Calculated properties

When orthorhombic intermetallic MnPd4Al (Cmmm) is calculated with r2SCAN meta-GGA, the unscreened plasma frequency is 4.72 eV, the Fermi-surface rms average of vF is 6.78 ×10⁵ m/s, the product of resistivity and mean free path is 15.9 ×10⁻¹⁶ Ω m², the ħω_p,min is 3.81 eV, the plasma frequency along the direction where it is highest is 5.31 eV and the figure of merit ρλ along the optimal transport axis is 12.7 ×10⁻¹⁶ Ω m².

When rhombohedral intermetallic YCo2Cu (R3m) is calculated with r2SCAN meta-GGA, the unscreened plasma frequency is 3.78 eV, the Fermi-surface rms average of vF is 4.31 ×10⁵ m/s, the product of resistivity and mean free path is 16.3 ×10⁻¹⁶ Ω m², the ħω_p,min is 3.05 eV, the plasma frequency along the direction where it is highest is 4.10 eV and the figure of merit ρλ along the optimal transport axis is 14.0 ×10⁻¹⁶ Ω m².